First-principles data

formula, space group, case, theory, remark, result
interstitial O in amorphous In-Ga-Zn oxide (In:Ga:Zn = 1:3:6), -, mean over sites, DFT (r2SCAN), a learned potential made the glass; not checked against measurements; it may sooner change its charge at some sites; a lower hop is often missed, "lowest single-hop barrier (charge -2, the spare oxide ion moves on) 0.75 eV"
hydrogenated amorphous silicon carbon nitride (SiCN:H) with 21 at.% H (model composition Si46N32C26H28), -, "reaction Si-N + H2 → Si-H + H-N of one molecule with one Si-N bond, at one 1.81 Å bond picked as typical, with the attacked Si bonded to 3 N and 1 C, and the leaving N to 3 Si at angles of 113° and 121° to the bond, with the molecule beside it, before it reacts", r2SCAN+rVV10, the glass is a bond-switching model; other bonds change too, Bader charge on Si at the site of attack 3.01 e; Bader charge on the leaving N atom -2.27 e; Bader effective charge of the attacking H atom from the molecule 0.00 e; AIM charge on the hydrogen atom being transferred -0.03 e
"Ba/Mo co-substituted Pca2₁ HfO2 (Ba on 3.12% of cation sites, Mo on 3.12% of cation sites)", -, "stress-free, one quasi-random Hf30BaMoO64 cell, uniform polarization reversal through the tetragonal structure", r2SCAN+rVV10, -, mean displacement of the anion sublattice relative to the cation sublattice 0.567 Å; mean effective charge of an anion over its switching displacement -1.94 e
4H-SiC, P63mc, "pair made of H at an interstitial site and Ti at the Si position, 4H polytype, charge 0, spin 1/2, on the quasi-cubic site of Si, about Cs symmetry, nucleus: Si with 4 C at 1.83 to 1.90 Å, 3.16 Å from the atom with the most spin, mean of 2 alike", r2SCAN on HSE06 geometries, this charge is never the stable one; the isotropic part lacks core polarization, Si-29 contact hyperfine constant -12.7 MHz; ²⁹Si anisotropic hyperfine parameter b (with A∥ = a + 2b) -0.84 MHz
clean Ir(111), -, "C atom (in C2CoNO3; bonded to O and Co) of reacted Co(CO)3(NO) (split into C2CoNO3 (on Ir) and CO (on Ir)), coverage 0.98 per nm²", PBEsol ΔSCF on r2SCAN+rVV10 geometries, "its lab check passed, but had no case like this; other products may be lower", "C 1s core-level binding energy (CLBE, Fermi-level reference, aligned to one measured peak) 285.59 eV"
AlCl3 adsorbed on Al/Sc-terminated Al3Sc(111) precovered with 4.3 N(CH3)2 per nm², -, 1.16 nm² cell, rev-vdW-DF2, "the layer rearranges into a higher form than its reference, and a lower one may exist", smallest bond length between Cl of the adsorbate and Sc of the surface 2.88 Å; longest Al-Cl bond length in the adsorbate 2.21 Å
In-Ga-O in the amorphous phase (In:Ga at. ratio 1:5), -, "O atom (bonded to 3 Ga at 1.86 to 1.94 Å) (the lower in coupling of 2 such), defect-free, quenched sample 7", HSE06 on r2SCAN geometries, such values missed their lab check; a learned potential made the glass, nuclear quadrupole coupling constant C_Q of ¹⁷O 5.27 MHz
baddeleyite-type HfO2, -, "pair made of La at the Hf position and C at the O position, charge +3, at a 3-fold site of O, C1 symmetry, local vibrational mode: the 3rd highest of 3", PBEsol at r2SCAN's lattice, "its lab check passed, but had no case like this; may lie within the host's longitudinal optical band", mode frequency (harmonic) 828 1/cm